Calculated properties

rock-salt MgO, Li–vacancy defect pair (Li_Mg–V_Mg), charge 0, spin 1/2, about C2v symmetry, nucleus: Li with 6 O at 1.90 to 2.23 Å, part of the defect, 2.07 Å from the atom with the most spin by HSE06 => a_iso(⁷Li) -7.05 MHz, dipolar HFCC A_dip of ⁷Li (A∥ = A_iso + 2A_dip) 2.63 MHz, quadrupole coupling constant χ(⁷Li) 0.12 MHz, local spin population from Voronoi analysis 0.006 electrons, atomic s spin population ρ_s (PAW sphere) -0.001 electrons, integrated p spin density inside the atomic PAW sphere -0.001 electrons
amorphous oxide of Ga and Zn in the atomic ratio 5:1, Ga atom (with a share of the trapped electrons; neighbours O at 1.89, 1.98 and 2.00 Å; nearest metal Zn at 2.54 Å; 2.34 Å from the defect) at interstitial H (charge -1; as a hydroxyl; nearest metals Zn at 2.3 Å, Ga at 2.3 Å, Ga at 2.4 Å, Ga at 2.7 Å and Ga at 3.0 Å) by LAK on r2SCAN geometries (remark: such values missed their lab check; a learned potential made the glass; metals trap two of the electrons; includes a lasting rearrangement of the glass) => ⁷¹Ga NMR quadrupolar coupling parameter C_Q 42.7 MHz, electric-field-gradient (EFG) asymmetry η 0.27
c-In2O3, C–H defect pair (C_O–H_i), charge 0, spin 1/2, about C1 symmetry, nucleus: H with 1 C at 1.10 Å, part of the defect, 1.1 Å from the atom with the most spin by DD-PBE0 on HSE06 geometries (remark: this charge is never the stable one) => ¹H Fermi contact coupling -37.7 MHz, ¹H anisotropic hyperfine constant b (A∥ = a + 2b) -15.7 MHz, local spin population from Voronoi analysis 0.066 electrons
hydroxyl-covered anatase TiO2(001) with a terminal OH density of 4.7 × 10¹⁴ cm⁻², Cl atom (bonded to Si, and to Ti of the surface; one of 2 alike) of intact adsorbed SiCl4, coverage 0.78 per nm² by HSE06 ΔSCF on r2SCAN+rVV10 geometries (remark: not checked against measurements; the real surface's full reconstruction is left out) => Cl 2p3/2 XPS chemical shift referenced to the Cl atom bonded to Si in the free SiCl4 molecule -1.94 eV
α-Al2O3 (R-3c), Pd on Al's site, charge -1, spin 1, about C3 symmetry, nucleus: O with 4 Al at 1.82 to 2.01 Å, 4.22 Å from the atom with the most spin, mean of 3 alike by PBEsol on HSE06 geometries (remark: the sign means little, as η is near 1) => ¹⁷O C_Q 2.03 MHz
c-BN, C–C defect pair (C_B–C_N), charge 0, atom: B with 3 N at 1.57 to 1.58 Å and 1 C at 1.58 Å, 1.6 Å from the defect by PBEsol ΔSCF on r2SCAN geometries (remark: such values missed their lab check, which had only other elements) => B 1s core-level shift (CLS) referenced to the ideal bulk crystal -1.10 eV
substrate-free ZrO2 film 5 cation layers thick, cut parallel to the (-111) plane of the monoclinic P21/c crystal, with 6 H2O taken up on each face per 44 Å² cell by one-shot HSE06 on r2SCAN+rVV10 orbitals and geometries (remark: not checked against measurements; some molecules are loosely bound and turn easily; sensitive to the arrangement of H; the k-mesh can miss a band edge) => χ (bulk CBM, two-surface average) 1.05 eV
amorphous oxide of In and Zn in the atomic ratio 5:1, O atom (neighbours In at 2.07 Å (which has 5 O), In at 2.08 Å (5 O), In at 2.08 Å (6 O)), defect-free, quenched sample 6 by r2SCAN (remark: not checked against measurements; a learned potential made the glass) => initial-state O 1s core-level shift (CLS) from the mean O binding energy in the defect-free film -0.27 eV
Mo(110)-(2×1)-O, 0.5 ML O in threefold hollow sites, one impact of a neutral 15 eV Ar atom, incident along the normal, aimed at a point 0.1 Å from the middle of the widest gap between the top atoms, on a line that passes 1.57 Å from Mo 0.1 Å below the top and 1.60 Å from Mo 0.1 Å below the top, slab at 0 K, at the moment of the greatest force on the projectile by r2SCAN molecular dynamics (remark: one trajectory, not a mean) => force acting on the projectile 17.8 eV/Å, projectile–nearest Mo distance 1.92 Å, height of the topmost host atom minus that of the projectile -0.91 Å, E_kin,proj 3.26 eV
NbAl3 (#139), Sn diffusion via vacancies, on Al's site, paired with a vacancy of Al by RPBE on r2SCAN geometries (remark: not checked against measurements; activation energies built on it missed their lab check) => in-plane migration barrier, (001) plane 0.97 eV, E_m (3D), upper bound 1.60 eV, highest saddle-point energy for solute jumps, relative to the most stable solute–vacancy pair 0.82 eV
Pbcn-phase HfO2 with Y and Ta substituting 6.25% and 6.25% of the cations, respectively, clamped to the polar phase's (001) plane at -2% biaxial strain, in its own lowest orientation, one quasi-random Hf28Y2Ta2O64 cell by r2SCAN+rVV10 => volume per cation 36.26 Å3, average in-plane stress (positive = tensile, negative = compressive) -2.6 GPa
aqueous-phase scission of the zinc–selenium bond in Zn(OH)(H2O)2-SeH (a molecular model for ZnSe) by HCl, 3 further explicit waters, etchant at 1 mol/L, its parts already together, a path on which the metal first binds the new group by PBE0-D3(BJ)/SMD//B3LYP-D4 (remark: this method missed its lab check; the metal has fewer neighbors than in many solids, so may react far more easily than its film; the metal may hold too few waters; ωB97M-V's barriers on metals are below measured ones) => Δ‡G at 25 °C (greatest increase from the reactants or any preceding local minimum) 57.2 kJ/mol, decadic logarithm of the Eyring–Polanyi rate per bond in s⁻¹ at 25 °C with the pre-formed etchant complex at 1 mol dm⁻³ 2.8